r²SCAN+rVV10 run on BeGa2I4 in Cm, no. 8 finished: number of 4s electrons per gallium atom in filled states = 1.9, occupied Ga 4s band centre relative to the VBM = -3.57 eV, number of 4p electrons per gallium atom in filled states = 1.1, number of 5p electrons per iodine atom in filled states = 5.1, occupied I 5p band centre relative to the VBM = -2.03 eV
r²SCAN+rVV10 run on TlGaBr3 in P2_1/c, no. 14 finished: number of 6s electrons per thallium atom in filled states = 2.0, occupied Tl 6s band centre relative to the VBM = -3.67 eV, number of 6p electrons per thallium atom in filled states = 0.8, number of 4s electrons per gallium atom in filled states = 1.1, occupied Ga 4s band centre relative to the VBM = -6.22 eV, number of 4p electrons per gallium atom in filled states = 1.7
r²SCAN run on SrAuIn2 in P2_1/m, no. 11 finished: number of 5d electrons per gold atom in filled states = 9.7, centre of gravity of the occupied Au 5d states with respect to the Fermi energy = -4.90 eV, number of 5s electrons per indium atom in filled states = 1.3, centre of gravity of the occupied In 5s states with respect to the Fermi energy = -5.57 eV, number of 5p electrons per indium atom in filled states = 2.5, centre of gravity of the occupied In 5p states with respect to the Fermi energy = -2.45 eV
r²SCAN+rVV10 run on Rb6I5Cl in C2/m, no. 12 finished: number of 4p electrons per rubidium atom in filled states = 6.0, occupied Rb 4p band centre relative to the VBM = -9.38 eV, number of 5p electrons per iodine atom in filled states = 5.7, occupied I 5p band centre relative to the VBM = -0.46 eV, number of 3p electrons per chlorine atom in filled states = 5.8, occupied Cl 3p band centre relative to the VBM = -1.33 eV
r²SCAN run on Ta4MoFe3 in Pmmm finished: number of 5d electrons per tantalum atom in filled states = 4.0, centre of gravity of the occupied Ta 5d states with respect to the Fermi energy = -2.68 eV, number of 4d electrons per molybdenum atom in filled states = 5.5, centre of gravity of the occupied Mo 4d states with respect to the Fermi energy = -2.45 eV, number of 3d electrons per iron atom in filled states = 6.8, centre of gravity of the occupied Fe 3d states with respect to the Fermi energy = -2.14 eV
r²SCAN+rVV10 run on Sr3AuSn3Bi2 in P-62m, no. 189 finished: number of 6s electrons per bismuth atom in filled states = 1.8, centre of gravity of the occupied Bi 6s states with respect to the Fermi energy = -11.03 eV, number of 6p electrons per bismuth atom in filled states = 4.1, centre of gravity of the occupied Bi 6p states with respect to the Fermi energy = -2.36 eV
r²SCAN run on YNi4Sn in F-43m, no. 216 finished: number of 5p electrons per tin atom in filled states = 2.9, centre of gravity of the occupied Sn 5p states with respect to the Fermi energy = -3.96 eV
r²SCAN run on Hf3Sb in I-4, no. 82 finished: number of 5d electrons per hafnium atom in filled states = 3.1, centre of gravity of the occupied Hf 5d states with respect to the Fermi energy = -1.72 eV, number of 5s electrons per antimony atom in filled states = 1.4, centre of gravity of the occupied Sb 5s states with respect to the Fermi energy = -10.70 eV, number of 5p electrons per antimony atom in filled states = 3.6, centre of gravity of the occupied Sb 5p states with respect to the Fermi energy = -4.11 eV
r²SCAN run on SrCu5 in F-43m, no. 216 finished: number of 3d electrons per copper atom in filled states = 9.8, centre of gravity of the occupied Cu 3d states with respect to the Fermi energy = -3.04 eV
r²SCAN run on ScTi2Ni2 in P4/mbm, no. 127 finished: number of 3d electrons per scandium atom in filled states = 1.9, centre of gravity of the occupied Sc 3d states with respect to the Fermi energy = -1.60 eV, number of 3d electrons per titanium atom in filled states = 3.0, centre of gravity of the occupied Ti 3d states with respect to the Fermi energy = -1.79 eV, number of 3d electrons per nickel atom in filled states = 8.8, centre of gravity of the occupied Ni 3d states with respect to the Fermi energy = -2.43 eV
r²SCAN run on BaN4 in P-1, no. 2 finished: number of 5p electrons per barium atom in filled states = 6.0, centre of gravity of the occupied Ba 5p states with respect to the Fermi energy = -14.15 eV, number of 2p electrons per nitrogen atom in filled states = 3.3, centre of gravity of the occupied N 2p states with respect to the Fermi energy = -7.41 eV
r²SCAN run on Ga3Ge in Fm-3m, no. 225 finished: number of 4p electrons per germanium atom in filled states = 2.3, centre of gravity of the occupied Ge 4p states with respect to the Fermi energy = -3.73 eV
r²SCAN run on ScHf4N5 in R-3m finished: number of 3d electrons per scandium atom in filled states = 1.5, centre of gravity of the occupied Sc 3d states with respect to the Fermi energy = -4.19 eV, number of 5d electrons per hafnium atom in filled states = 2.4, centre of gravity of the occupied Hf 5d states with respect to the Fermi energy = -4.80 eV, number of 2p electrons per nitrogen atom in filled states = 4.2, centre of gravity of the occupied N 2p states with respect to the Fermi energy = -5.61 eV
r²SCAN run on Sc3IrIn3Sn2 in P-62m finished: number of 5p electrons per indium atom in filled states = 2.3, centre of gravity of the occupied In 5p states with respect to the Fermi energy = -3.92 eV, number of 5s electrons per tin atom in filled states = 1.3, centre of gravity of the occupied Sn 5s states with respect to the Fermi energy = -8.29 eV, number of 5p electrons per tin atom in filled states = 3.2, centre of gravity of the occupied Sn 5p states with respect to the Fermi energy = -3.16 eV
r²SCAN run on Mn2Ni9As in P4/mmm, no. 123 finished: number of 3d electrons per manganese atom in filled states = 5.7, centre of gravity of the occupied Mn 3d states with respect to the Fermi energy = -2.65 eV, number of 3d electrons per nickel atom in filled states = 8.8, centre of gravity of the occupied Ni 3d states with respect to the Fermi energy = -2.19 eV, number of 4s electrons per arsenic atom in filled states = 1.7, centre of gravity of the occupied As 4s states with respect to the Fermi energy = -12.57 eV
r²SCAN+rVV10 run on Rb2CdBr3Cl in Immm, no. 71 finished: number of 3p electrons per chlorine atom in filled states = 5.7, occupied Cl 3p band centre relative to the VBM = -1.66 eV
r²SCAN+rVV10 run on C2H30MgO18S2 in R-3, no. 148 finished: number of 1s electrons per hydrogen atom in filled states = 0.4, occupied H 1s band centre relative to the VBM = -5.65 eV, number of 2p electrons per carbon atom in filled states = 3.5, occupied C 2p band centre relative to the VBM = -3.90 eV, number of 2p electrons per oxygen atom in filled states = 5.0, occupied O 2p band centre relative to the VBM = -2.78 eV
r²SCAN run on Mg3Rh2ZnIn3 in P-62m, no. 189 finished: number of 5p electrons per indium atom in filled states = 2.7, centre of gravity of the occupied In 5p states with respect to the Fermi energy = -3.27 eV
r²SCAN run on Mg4Ir7Si6 in Im-3m, no. 229 finished: number of 5d electrons per iridium atom in filled states = 8.2, centre of gravity of the occupied Ir 5d states with respect to the Fermi energy = -2.97 eV, number of 3p electrons per silicon atom in filled states = 3.1, centre of gravity of the occupied Si 3p states with respect to the Fermi energy = -3.83 eV
r²SCAN run on WNi6Rh2 in C2/m, no. 12 finished: number of 5d electrons per tungsten atom in filled states = 4.9, centre of gravity of the occupied W 5d states with respect to the Fermi energy = -3.81 eV, number of 3d electrons per nickel atom in filled states = 8.8, centre of gravity of the occupied Ni 3d states with respect to the Fermi energy = -2.15 eV, number of 4d electrons per rhodium atom in filled states = 8.3, centre of gravity of the occupied Rh 4d states with respect to the Fermi energy = -3.34 eV
r²SCAN+rVV10 run on C16H13BrFN3O2S in P-1, no. 2 finished: number of 2p electrons per fluorine atom in filled states = 5.2, occupied F 2p band centre relative to the VBM = -6.35 eV
r²SCAN run on YRhCu2 in I4/mmm, no. 139 finished: number of 4d electrons per yttrium atom in filled states = 2.4, centre of gravity of the occupied Y 4d states with respect to the Fermi energy = -2.63 eV, number of 4d electrons per rhodium atom in filled states = 8.5, centre of gravity of the occupied Rh 4d states with respect to the Fermi energy = -2.09 eV, number of 3d electrons per copper atom in filled states = 9.7, centre of gravity of the occupied Cu 3d states with respect to the Fermi energy = -2.73 eV
r²SCAN+rVV10 run on AgTe in Pnma finished: number of 4d electrons per silver atom in filled states = 9.9, occupied Ag 4d band centre relative to the VBM = -4.25 eV, number of 5s electrons per tellurium atom in filled states = 1.9, occupied Te 5s band centre relative to the VBM = -11.39 eV, number of 5p electrons per tellurium atom in filled states = 4.4, occupied Te 5p band centre relative to the VBM = -2.99 eV
r²SCAN run on CsKSeO3 in P-3m1 finished: number of 5p electrons per cesium atom in filled states = 5.9, occupied Cs 5p band centre relative to the VBM = -6.79 eV, number of 3p electrons per potassium atom in filled states = 6.0, occupied K 3p band centre relative to the VBM = -11.99 eV, number of 4p electrons per selenium atom in filled states = 2.2, occupied Se 4p band centre relative to the VBM = -4.40 eV